formula & symmetry & system & method & strain energy (at 1.2% tensile strain) [meV/atom] & strain energy (at 3% tensile strain) [meV/atom] & strain energy (at 6% tensile strain) [meV/atom] & strain energy (at 9% tensile strain) [meV/atom] & strain energy (at 12% tensile strain) [meV/atom] & strain energy (at 15% tensile strain) [meV/atom] \\
\hline
Al & Fm-3m & under uniaxial strain perpendicular to (110), in-plane lattice parameters fixed & r²SCAN & 1.1 & 6.2 & 22.3 & 45.4 & 73.3 & 104.4 \\